Relaxed structures from a DFT study of randomly placed Ti atoms on Al sites in Al (Fm-3m); 12.0 per 100 lattice sites

They can include metastable forms, forms that only their symmetry keeps from distorting, and reference structures, such as a clean host or a free molecule. Many lattices were held, and may come from another functional. Learned potentials proposed many of the starting structures, and made any amorphous part.

A periodic cell (183 Al and 25 Ti atoms), relaxed in PBEsol with the lattice free:
208
Lattice="4.0381 -9.9997 10.0105 3.9919 -8.015 -12.0094 14.0609 6.0048 0.0339" pbc="T T T"
Al 6.044 -8.062 -10.053
Ti 8.021 -6.028 -10.102
Al 12.115 -6.021 -10.012
Al 10.084 -4.073 -9.998
Al 18.058 -4.014 -10.01
Al 14.039 -3.947 -9.966
Al 16.054 -1.979 -9.958
Ti 5.971 -10.063 -8.083
Al 7.97 -8.025 -8.065
Al 10.027 -6.031 -8.076
Al 8.012 -4.055 -8.054
Al 10.04 -10.016 -7.986
Al 4.026 -8.041 -8.009
Al 12.054 -8.049 -7.982
Al 6.048 -6.068 -8.039
Al 14.017 -6.005 -7.981
Al 18.065 -5.99 -7.995
Ti 12.067 -4.028 -8.007
Al 16.039 -3.992 -7.958
Al 13.961 -1.985 -7.99
Al 16.031 -0.048 -7.925
Al 7.953 -9.995 -6.073
Ti 5.995 -8.043 -6.071
Al 10.004 -4.075 -6.067
Ti 5.98 -12.026 -5.98
Al 10.014 -11.963 -5.993
Al 10.015 -8.033 -6.016
Al 14.051 -7.992 -5.958
Al 18.047 -7.958 -5.993
Al 8.012 -6.052 -5.996
Al 4.042 -6.008 -6.005
Al 12.009 -6.019 -6.014
Al 16.03 -5.98 -5.983
Al 6.088 -3.992 -5.994
Al 18.126 -4.033 -5.967
Al 8.067 -1.983 -6.011
Al 11.966 -2.046 -6.005
Al 14.046 -0.03 -5.965
Ti 16.064 1.955 -5.987
Al 12.057 -10.011 -5.935
Al 13.987 -4.025 -5.947
Al 16.06 -2.067 -5.948
Ti 6.04 -6.005 -4.063
Al 9.98 -14.027 -4.015
Al 7.998 -11.965 -3.968
Al 16.122 -11.998 -4.024
Al 6.058 -10.004 -3.963
Al 9.989 -10.022 -3.971
Al 14.091 -10.022 -3.955
Al 18.103 -10.048 -3.965
Al 4.077 -8.019 -4.042
Al 7.946 -8.041 -4.006
Al 16.085 -7.988 -3.982
Al 10.009 -6.008 -3.984
Al 4.047 -4.049 -4.032
Al 8.012 -4.02 -3.972
Al 9.994 -2.058 -4.026
Al 6.066 -2.019 -3.966
Al 8.016 0.009 -3.952
Al 12.042 -0.03 -3.956
Al 16.093 -0.017 -3.988
Al 14.059 1.959 -3.983
Al 12.041 -12.046 -3.923
Al 12.047 -8.022 -3.948
Al 20.096 -7.995 -3.917
Al 14.06 -5.992 -3.926
Al 18.108 -5.985 -3.937
Al 12.024 -4.029 -3.924
Al 16.103 -4.027 -3.935
Al 14.074 -2.027 -3.93
Al 4.018 -1.991 -2.066
Ti 10.05 -0.106 -2.067
Al 10.044 -16.023 -1.981
Ti 16.207 -13.956 -1.956
Al 14.072 -12.087 -1.96
Al 16.034 -10.069 -1.968
Al 12.05 -10.048 -1.967
Al 10.037 -8.06 -2.011
Al 6 -8.012 -1.967
Al 14.085 -7.99 -1.991
Al 18.06 -8.038 -1.974
Ti 16.124 -6.059 -1.999
Al 4.093 -6.02 -2.004
Al 7.974 -5.979 -2.031
Al 11.977 -5.994 -1.968
Al 1.988 -3.979 -2.02
Ti 6.029 -3.991 -2.018
Ti 9.982 -3.942 -1.978
Ti 8.035 -2.004 -1.976
Al 12.046 -2.015 -1.965
Al 16.16 -1.948 -1.97
Al 6.078 0.022 -1.986
Al 11.988 2.013 -1.986
Al 13.989 4.063 -2.012
Al 8.04 -14.088 -1.946
Al 12.006 -14.02 -1.928
Al 9.995 -12.06 -1.927
Al 6.085 -11.96 -1.924
Al 18.086 -11.969 -1.893
Al 22.042 -11.989 -1.932
Ti 8.074 -10.008 -1.941
Ti 20.034 -10.004 -1.935
Al 14.145 -4.023 -1.949
Al 18.061 -3.972 -1.928
Al 14.075 0.004 -1.945
Al 4.041 -3.96 -0.051
Al 2.015 -1.973 -0.075
Al 6.026 -1.998 -0.051
Al 10.054 2.017 -0.07
Al 7.982 -16.011 -0.008
Al 8.069 -12.036 0.023
Al 12.005 -12.035 0.049
Ti 15.985 -12.011 0.021
Al 6.031 -9.951 -0.007
Al 10.041 -10.003 0.025
Al 14.059 -10.023 0.011
Al 18.027 -10.049 0.038
Al 8.047 -8.011 -0.009
Al 12.063 -8.017 -0.013
Al 16.036 -8.001 0.031
Al 20.052 -8.038 0.017
Al 5.995 -5.995 -0.003
Al 9.998 -5.986 -0.027
Al 14.085 -5.999 -0.034
Al 18.059 -6.048 0.021
Al 12.017 -4.031 -0.022
Al 16.123 -4.032 -0.032
Al 8.036 -3.941 -0.01
Al 14.087 -2.001 -0.028
Al 4.054 0.005 -0.023
Al 8.095 -0.049 -0.025
Al 12.026 -0.01 -0.016
Al 16.119 0.014 0.01
Al 14.003 2.047 -0.022
Ti 10.012 -14.09 0.072
Ti 3.986 -7.994 0.09
Ti 10.118 -1.999 0.07
Al 6.121 2.048 0.055
Ti 12.01 4.061 0.066
Al 2.023 -3.976 1.933
Al 8.018 -14.037 2.011
Al 6.023 -12.012 2.018
Al 10.029 -12.002 2.022
Al 14.082 -12.011 2.033
Al 8.035 -9.984 2.042
Al 16.001 -10.029 2.037
Al 6.025 -7.996 1.992
Al 10.076 -8 2.027
Al 4.011 -5.978 1.997
Al 8.055 -6.004 2.013
Al 12.039 -6.007 2.012
Al 6.054 -3.985 2.033
Al 10.066 -3.99 2.041
Al 14.06 -4.022 1.974
Al 18.089 -4.031 1.995
Al 4.034 -2.034 2.012
Al 8.068 -2.024 2.002
Al 12.072 -2.02 2.031
Al 16.068 -2.019 1.997
Al 6.044 0.013 1.975
Al 10.065 -0.042 2.045
Al 14.064 0.008 1.968
Al 12.034 2.034 1.986
Al 12.085 -9.99 2.076
Al 14.05 -7.998 2.066
Al 18.066 -8.035 2.065
Al 16.065 -6.014 2.067
Al 8.039 -12.03 4.041
Al 6.007 -9.956 4.032
Al 3.997 -7.962 4.009
Al 6.001 -5.969 4.046
Al 3.974 -3.97 4.022
Al 16.08 -3.978 3.993
Al 14.087 -1.991 4.014
Al 12.077 0.039 4.04
Al 16.067 0.045 4.024
Al 10.063 -9.957 4.066
Ti 14.112 -9.98 4.118
Al 8.041 -7.969 4.051
Al 16.03 -7.99 4.071
Al 10.091 -6.032 4.094
Al 14.007 -5.957 4.063
Al 18.129 -6.006 4.062
Al 8.071 -4.004 4.063
Al 12.076 -3.992 4.088
Al 10.089 -1.999 4.105
Al 12.062 -8.009 4.155
Al 5.972 -11.999 5.971
Al 8.052 -9.976 6.009
Al 5.945 -7.961 6.005
Al 8.024 -6.004 6.026
Al 16.109 -5.957 5.983
Al 3.99 -5.924 6.026
Ti 14.161 -3.94 5.957
Ti 18.035 -3.945 5.982
Al 12.125 -1.992 6.049
Al 16.078 -1.998 6.033
Ti 9.989 -7.975 6.077
Al 14.02 -7.991 6.068
Ti 12.042 -5.933 6.093
Al 10.068 -4.004 6.079
Al 5.978 -9.967 7.951
Al 3.96 -8.038 8.029
Al 8.029 -7.95 8.012
Al 12.129 -7.957 8.009
Al 14.104 -5.884 7.99
Al 16.081 -3.986 8.042
Al 10.133 -6.014 8.066

A periodic cell (183 Al and 25 Ti atoms), relaxed in PBEsol with the lattice free:
208
Lattice="4.0284 -8.0603 -11.9593 -12.0596 4.0622 -7.986 7.9768 12.0333 -3.9752" pbc="T T T"
Al -2.014 3.972 -21.906
Al -0.055 6.018 -21.936
Al -6.053 -1.99 -19.906
Al -4.084 0.066 -19.935
Al -2.008 1.999 -19.889
Al -4.034 3.99 -19.945
Al -0.007 3.996 -19.905
Al -2.019 6.025 -19.921
Al 1.96 6.036 -19.896
Al -0.074 8.019 -19.89
Al 5.975 3.97 -17.967
Al -4.06 6.009 -17.95
Ti 4.06 6.051 -18.014
Al -6.057 -4.025 -17.903
Al -8.052 -2.048 -17.916
Al -4.033 -1.997 -17.926
Al -6.068 0.024 -17.918
Al -2.027 0.023 -17.934
Al -4.085 2.024 -17.928
Ti 0.016 1.997 -17.891
Al 3.959 1.981 -17.897
Al -1.991 4.003 -17.931
Al 1.962 4.064 -17.873
Al -0.061 6.068 -17.88
Al 2 8.022 -17.918
Al -2.082 8.061 -17.889
Al -0.026 10.052 -17.897
Al 0.036 -4.049 -15.978
Al -4.058 4.024 -15.974
Al 3.964 4.048 -15.997
Al 5.996 5.986 -15.967
Al 1.982 6.074 -15.953
Al -3.967 -3.979 -15.918
Al -6.006 -2.026 -15.927
Al -1.938 -2.033 -15.922
Al 1.986 -2.032 -15.938
Al 0.077 -0.058 -15.938
Al -8.013 -0.03 -15.921
Al -4.01 0.012 -15.945
Al 3.889 -0.039 -15.887
Al -6.085 2.023 -15.95
Al -1.982 1.987 -15.945
Ti 1.962 2.027 -15.928
Al 5.98 1.982 -15.935
Al 8.014 3.954 -15.909
Ti -0.095 4.056 -15.929
Al -2.044 6.044 -15.923
Al -4.116 8.017 -15.94
Al 3.964 7.979 -15.941
Al 0.001 8.094 -15.915
Al 2.023 10.05 -15.898
Al -2.079 10.096 -15.923
Al 0.071 -6.127 -13.951
Al -1.96 -4.041 -13.962
Al 5.942 -0.056 -13.969
Al -10.025 0.025 -13.956
Al -8.05 2.041 -13.981
Al -4.034 2.039 -13.996
Al 0.015 2.046 -13.958
Al 3.96 2.045 -14.002
Ti 10.052 3.906 -13.953
Al -6.065 4.021 -13.966
Al -2.038 4.02 -13.952
Al 1.964 4.036 -14.01
Al -0.003 6.088 -14.001
Al -6.103 8.005 -13.974
Al -2.085 8.048 -13.979
Al -4.11 10.078 -13.993
Al -0.005 10.067 -13.956
Al -2.064 12.055 -13.965
Al 2.039 -4.089 -13.947
Ti 0.062 -2.15 -13.906
Ti 3.949 -2.096 -13.915
Al -3.998 -1.963 -13.929
Al -1.93 -0.027 -13.938
Al 1.969 -0.032 -13.941
Al -6.006 0.053 -13.944
Al 8.045 1.962 -13.929
Al 5.971 4.026 -13.944
Al -4.065 5.991 -13.949
Al 8.054 5.96 -13.873
Al 3.95 6.079 -13.882
Al 6.061 7.937 -13.91
Ti 1.954 8.086 -13.876
Al 4.004 9.947 -13.937
Al 0.055 -4.112 -11.966
Al -1.975 -2.041 -11.958
Al 5.954 -2.009 -11.994
Al 0.051 0.044 -11.978
Al 3.933 0.004 -12.035
Al 6.003 1.938 -12.004
Al -10.025 1.995 -11.969
Al -2.059 2.033 -11.971
Ti 2.061 2.08 -12.04
Al -8.091 4.048 -11.96
Al 0.016 4.022 -11.969
Al 8.019 3.965 -11.98
Ti 6.003 5.957 -11.95
Al 9.99 5.965 -11.954
Al -4.109 8.017 -11.994
Al -0.07 8.036 -11.958
Al -6.104 10.034 -12.014
Al -2.083 10.029 -12.012
Al 1.982 10.069 -11.964
Al -4.1 12.037 -11.991
Al -0.048 12.075 -11.985
Al -2.118 14.089 -11.978
Al 2.073 -6.11 -11.918
Al 4.009 -4.021 -11.914
Al 2.007 -2.037 -11.945
Al -7.962 0.056 -11.91
Al -4 0.062 -11.938
Al -6.007 2.078 -11.913
Al -4.045 4.021 -11.9
Al 3.985 4.052 -11.939
Al -6.085 6.006 -11.944
Al -2.041 6.031 -11.947
Al 1.874 6.101 -11.924
Al 3.96 7.975 -11.941
Ti 8.027 8.054 -11.934
Al 0.041 -2.024 -9.976
Al -2.007 0.022 -9.984
Al 5.964 -0.035 -9.995
Al -5.995 0.123 -9.955
Al 1.984 0.084 -9.996
Al 3.996 1.966 -10.008
Ti -0.09 2.076 -10.004
Al 1.936 3.987 -9.988
Al 6.005 3.99 -9.986
Al -10.091 4.064 -9.967
Al -8.136 6.021 -9.953
Ti -0.068 5.979 -9.977
Al 7.984 6.027 -9.979
Al 3.969 6.094 -9.993
Al -2.064 8.021 -9.997
Al 6.059 8.018 -9.994
Al -6.096 8.053 -9.976
Ti 1.891 8.116 -10.02
Al 3.993 9.948 -9.957
Al -4.062 10.033 -9.996
Al -0.064 10.079 -9.993
Al -2.077 12.068 -10.005
Al 1.935 12.125 -9.989
Al -0.107 14.092 -10.002
Al 2.047 -4.027 -9.907
Al 3.978 -2.007 -9.907
Ti -3.963 2.046 -9.924
Al -8.087 2.087 -9.921
Al -6.085 4.035 -9.9
Al -2.02 4.044 -9.933
Al -4.09 6.07 -9.937
Al 1.913 6.073 -8.055
Al -1.986 -2.009 -7.996
Al 2.012 -1.976 -7.954
Al -4.018 0.035 -7.988
Ti 4.022 -0.037 -7.991
Al -0.036 0.074 -8.009
Al 5.95 1.948 -7.986
Al 2.001 2.001 -8.048
Al -6.057 2.113 -7.991
Al -1.984 2.074 -7.969
Al -4.019 4.023 -7.99
Al 3.971 4.05 -8.018
Ti -12.003 4.07 -7.966
Al -2.007 6.046 -7.988
Al 6.006 6.045 -7.975
Al -6.102 6.051 -7.958
Al -0.087 8.036 -8.036
Ti 8.011 8.023 -7.981
Al -4.04 8.082 -7.955
Al 3.946 8.053 -7.981
Al 1.912 10.031 -7.976
Ti 6.001 10.01 -7.996
Al -2.062 10.055 -7.972
Al 3.987 12.012 -8.019
Al -0.063 12.094 -7.976
Ti 0.03 4.04 -7.943
Ti -8.175 4.09 -7.909
Al 0.018 -2.015 -5.985
Al -2.028 0.014 -6.002
Al 2.015 0.013 -6.021
Ti -4.037 2.018 -6.04
Al 3.962 1.951 -6.005
Al 0.04 2.063 -5.99
Al -6.035 4.023 -6.031
Al -1.999 3.987 -5.998
Al 1.976 4.006 -5.973
Al -0.065 6.04 -6.004
Al 3.932 6.039 -6.003
Al -4.006 6.062 -6.028
Ti 5.93 7.989 -5.971
Ti -2.035 8.077 -5.996
Al 4.014 10.036 -5.999
Al 7.94 9.997 -5.992
Al 6.051 12.007 -6.007
Al 1.926 8.042 -5.941
Al -0.004 -0.009 -4.045
Al -5.981 2.036 -4.024
Al -2.028 2.009 -4.014
Ti 1.967 1.952 -4.006
Al 3.921 3.962 -3.993
Al 3.995 8.023 -3.956
Al 6.033 10.018 -3.976
Al 0.002 3.986 -3.941
Al 1.917 6.054 -3.948
Al 0.031 1.934 -1.992
Al 1.953 3.995 -2.014
Al 3.971 6.005 -1.995

A periodic cell (183 Al and 25 Ti atoms), relaxed in PBEsol with the lattice free:
208
Lattice="0.0226 8.0227 12.027 0.006 -12.0458 8.0258 16.0005 0.0083 0.0247" pbc="T T T"
Al 0.027 -0.027 0.021
Al 7.986 -0.026 0.035
Al 11.989 0.032 0.059
Al 0.041 -2.065 2.017
Al 3.933 -2.026 2.03
Ti 8.025 -2.031 1.992
Ti 11.941 -1.892 2.022
Al 5.985 -0.082 2
Al 1.975 -0.032 2.024
Al 9.957 0.026 2.023
Al 14.04 -0.014 2.04
Al 8.008 -4.026 3.934
Ti 15.995 -4.055 3.997
Al 4.021 -4.005 4.025
Al 11.999 -3.987 3.958
Al 6.036 -2.02 3.997
Al 9.987 -2.033 3.982
Al 14.047 -2.016 4.018
Al 0.02 -0.021 4.044
Al 3.998 -0.023 4.007
Al 7.972 -0.024 3.987
Al 11.997 0.01 4.012
Al 2.01 2.003 3.98
Al 5.973 2.05 3.986
Al 9.985 2.026 3.972
Al 14.036 2.033 4.019
Al 1.969 -2.051 4.067
Al 6.062 -8.007 5.977
Al 10.009 -7.995 6.047
Al 1.997 -7.939 6.021
Al 4.064 -6.003 5.997
Al 7.999 -5.999 6.018
Al 12.005 -5.986 5.974
Al 1.982 -4.049 6.007
Al 6.04 -4.006 6.042
Al 10.026 -4.027 6.041
Al 14.004 -4.013 5.98
Ti 0.021 -2.084 6.047
Al 4.025 -2.037 6.03
Al 11.995 -2.037 6.028
Al 1.993 -0.022 6.045
Al 5.996 -0.003 6.029
Al 9.959 0.001 5.992
Al 0.031 2.047 5.996
Al 4.012 2.039 6.03
Al 7.997 2.044 6.009
Al 12.006 1.988 5.999
Al 14.038 -7.973 6.069
Ti 15.933 -5.942 6.052
Al 7.997 -2.007 6.063
Al 14.048 -0.038 6.056
Al 13.997 4.021 6.06
Ti 11.933 0.005 7.918
Al 2.004 -10.026 8.017
Ti 0.057 -7.995 8.032
Al 4.036 -7.993 8.03
Al 11.985 -7.954 8.034
Al 1.973 -6.023 8.011
Al 3.982 -4.026 8.05
Ti 8.055 -3.982 7.983
Al 1.994 -2.053 8.035
Al 10.03 -2.023 8.018
Al 13.963 -1.987 7.985
Al 0.06 0.007 8
Al 3.958 -0.036 8
Al 7.997 0.023 8.037
Al 14.007 1.939 8.044
Al 6.016 2.043 8.034
Al 10.012 1.987 7.989
Ti 2.021 2.071 7.952
Ti 4.072 3.999 8.013
Al 8.039 4.025 8.019
Al 12.032 3.992 8.027
Al 5.994 -10.026 8.066
Al 9.998 -10.011 8.078
Al 14.044 -9.979 8.071
Al 7.981 -7.994 8.087
Al 6.066 -5.987 8.088
Al 9.984 -5.989 8.06
Al 14.061 -6.039 8.12
Al 12.066 -4.092 8.09
Al 15.974 -3.992 8.097
Al 6.017 -2.048 8.055
Al 16.013 3.984 8.086
Al 2.011 0.027 9.949
Al 0.069 -9.971 9.99
Al 4.009 -10.047 10.029
Al 7.96 -9.99 10.046
Ti 2.081 -8.026 10.03
Ti 5.911 -8.005 10.048
Al 10.016 -8.004 10.025
Al 14.033 -7.995 10.039
Ti 11.964 -6.082 10.046
Ti 8.073 -5.989 10.035
Al 6.075 -3.969 10.002
Al 10.025 -3.996 10.039
Ti 4.016 -1.99 9.982
Al 8.109 -2.024 10.018
Al 12.026 -1.91 10.028
Al 6.004 -0.007 9.993
Al 10.052 -0.016 10.018
Al 13.989 -0.009 10.023
Ti 0.021 1.992 10.031
Al 4.006 2.023 9.98
Al 8.036 2.038 10.024
Al 11.99 1.952 9.992
Al 2.042 3.911 9.997
Al 6.01 4.021 10.024
Al 10.04 4.031 9.996
Al 14.005 3.987 10.019
Al 0.021 6.023 9.996
Al 3.972 5.982 10.016
Al 8.029 6.023 9.982
Al 12.012 5.997 10.044
Al 12.025 -9.992 10.055
Al 0.102 -6.067 10.071
Al 3.925 -5.995 10.067
Al 1.983 -3.964 10.08
Al 13.975 -4.027 10.084
Al 15.928 -1.968 10.099
Al 11.98 -3.98 11.949
Al 0.067 -7.994 12.038
Al 3.962 -7.958 12.026
Al 8.004 -7.992 11.999
Al 12.003 -8.006 12.038
Al 6.044 -6.004 11.998
Al 10.029 -6.005 12.04
Al 3.982 -3.998 11.985
Al 8.081 -3.978 12.018
Al 5.975 -2.01 12.002
Al 2.096 -1.94 11.998
Al 3.996 -0.014 11.987
Al 8.048 -0.032 12.016
Al 5.998 1.979 12.043
Al 10.057 2.039 12.006
Al 14.014 2.022 11.99
Al 0.029 3.983 11.988
Al 8.043 4.031 12.044
Al 1.995 5.975 12
Al 6.008 5.983 12.042
Al 3.966 8.007 12.023
Al 13.953 -6.034 12.056
Ti 1.946 -5.926 12.137
Al 15.96 -3.997 12.074
Ti 13.964 -2.019 12.086
Ti 10.066 -1.937 12.079
Al 12.04 -0.006 12.078
Al 16.01 -0.023 12.087
Al 1.991 1.898 12.082
Al 3.964 3.953 12.087
Al 12.022 4.053 12.102
Al 10.017 6.009 12.064
Al 14.01 6.005 12.087
Al 10.041 -8.012 14.048
Al 3.99 -6.03 14.042
Al 2.052 -3.96 14.035
Al 5.996 -4.011 14.026
Al 8.073 -2.03 14.039
Al 6.021 -0.048 14.035
Al 8.041 1.968 13.985
Al 6.009 3.995 14.036
Ti 10.028 3.956 13.997
Al 2.033 -7.966 14.077
Al 6.029 -7.985 14.064
Al 8.033 -6.003 14.06
Al 12.026 -5.987 14.106
Al 16.006 -5.996 14.111
Al 10.074 -3.984 14.061
Al 13.96 -4.003 14.078
Al 12.036 -2.083 14.098
Al 4.04 -2.005 14.102
Al 15.983 -1.995 14.067
Ti 2.069 -0.141 14.105
Al 10.079 -0.068 14.075
Al 14 -0.022 14.064
Al 0.062 1.903 14.108
Al 3.972 1.904 14.088
Al 12.046 2.019 14.054
Al 2.004 3.968 14.073
Al 14.012 4.041 14.081
Al 10.039 -5.972 16.042
Al 8.011 -3.999 16.036
Al 8.088 -0.052 16.021
Al 6.049 1.991 15.996
Al 10.023 2.023 16.005
Ti 14.022 1.995 16.039
Al 2.049 -6.065 16.102
Al 5.993 -6.023 16.055
Al 14.027 -5.995 16.092
Al 0.052 -4.004 16.055
Al 3.99 -4.036 16.107
Al 10.092 -2.056 16.106
Al 14.013 -2.058 16.14
Al 2.054 -2.005 16.131
Al 6.021 -1.995 16.066
Ti 4.068 -0.016 16.08
Al 12.036 0.028 16.066
Al 15.998 0.009 16.072
Al 2.016 1.956 16.054
Ti 12.054 -4.062 16.176
Ti 1.974 -4.059 18.056
Al 6.019 -4.018 18.064
Al 10.023 -4.038 18.078
Al 14.021 -4.025 18.128
Al 0.051 -2.003 18.106
Al 4 -2.007 18.074
Al 8.048 -2.007 18.083
Al 12.038 -1.983 18.107
